DFT results

LuNbS4 (I-4m2), at 3 GPa | PBE | near-Fermi-level density of states (DOS, window half-width ≈ 0.2 eV) 0.155 states/eV per atom